Within HSE06 (relaxed in HSE06) + transition-state theory with r²SCAN prefactors, interstitial H in amorphous In-Ga-Zn-O with an In:Ga:Zn atomic ratio of 2:1:1 (realization no. 8 of the 171-atom cell) (remark: a learned potential made the glass; the activation energy is too high, to judge by measurements) is found to have a log10 of the defect's diffusivity in cm²/s (charge +1, at 100 °C) of -21.9, a log10 of the defect's diffusivity in cm²/s (charge +1, at 200 °C) of -17.8, a log10 of the defect's diffusivity in cm²/s (charge +1, at 300 °C) of -15.0 and a log10 of the defect's diffusivity in cm²/s (charge +1, at 400 °C) of -13.1.

Within r²SCAN + transition-state theory, interstitial H in amorphous In-Ga-Zn-O with an In:Ga:Zn atomic ratio of 1:1:4 (realization no. 1 of the 156-atom cell) (remark: a learned potential made the glass; the activation energy is too high, to judge by measurements) is found to have a log10 of the defect's diffusivity in cm²/s (charge +1, at 100 °C) of -14.9, a log10 of the defect's diffusivity in cm²/s (charge +1, at 200 °C) of -12.1 and a log10 of the defect's diffusivity in cm²/s (charge +1, at 300 °C) of -10.3.

an O vacancy in amorphous In2O3 (180-atom sample no. 6) was studied in HISS + transition-state theory with r²SCAN prefactors (remark: a learned potential made the glass; not checked against measurements; corrected for the glass's own relaxation), where its log10 of the defect's diffusivity in cm²/s (charge +2, at 100 °C) equals -18.1, its log10 of the defect's diffusivity in cm²/s (charge +2, at 200 °C) equals -14.6 and its log10 of the defect's diffusivity in cm²/s (charge +2, at 300 °C) equals -12.2.

interstitial H in amorphous InGaZnO4 (cooled at 270 K/ps) (168-atom sample no. 3) was studied in r²SCAN + transition-state theory (remark: a learned potential made the glass; the activation energy is too high, to judge by measurements), where its log10 of the defect's diffusivity in cm²/s (charge +1, at 100 °C) equals -21.6 and its log10 of the defect's diffusivity in cm²/s (charge +1, at 200 °C) equals -17.3.

Within r²SCAN + transition-state theory, interstitial H in amorphous In-Ga-O with an In/Ga atomic ratio of 1/5 (realization no. 2 of the 180-atom cell) (remark: a learned potential made the glass; the activation energy is too high, to judge by measurements) is found to have a log10 of the defect's diffusivity in cm²/s (at 100 °C, Fermi level at the conduction band minimum, with trapping at charge -1) of -19.1, a log10 of the defect's diffusivity in cm²/s (at 200 °C, Fermi level at the conduction band minimum, with trapping at charge -1) of -15.4, a log10 of the defect's diffusivity in cm²/s (at 300 °C, Fermi level at the conduction band minimum, with trapping at charge -1) of -13.0 and a log10 of the defect's diffusivity in cm²/s (at 400 °C, Fermi level at the conduction band minimum, with trapping at charge -1) of -11.4.

Within HSE06 + transition-state theory with r²SCAN prefactors, H at an interstitial site of a-InGaSnZnO (In:Ga:Sn:Zn = 2:1:1:2) (realization no. 3 of the 145-atom cell) (remark: a learned potential made the glass; the activation energy is too high, to judge by measurements on In-Ga-Zn oxides) is found to have a log10 of the defect's diffusivity in cm²/s (charge +1, at 100 °C) of -14.8, a log10 of the defect's diffusivity in cm²/s (charge +1, at 200 °C) of -12.0, a log10 of the defect's diffusivity in cm²/s (charge +1, at 300 °C) of -10.2 and a log10 of the defect's diffusivity in cm²/s (charge +1, at 400 °C) of -8.9.

missing oxygen atom in amorphous In-Ga-Zn oxide with In, Ga and Zn in the atomic ratio 3:1:2 (realization no. 3 of the 168-atom cell) was studied in r²SCAN + transition-state theory (remark: a learned potential made the glass; not checked against measurements; corrected for the glass's own relaxation), where its log10 of the defect's diffusivity in cm²/s (at 300 °C, Fermi level at the conduction band minimum, with trapping at charge 0) equals -12.8.

Within HISS + transition-state theory with r²SCAN prefactors, O vacancy in a-Ga₂O₃ (realization no. 6 of the 180-atom cell) (remark: a learned potential made the glass; not checked against measurements; corrected for the glass's own relaxation) is found to have a log10 of the defect's diffusivity in cm²/s (charge +2, at 100 °C) of -28.1.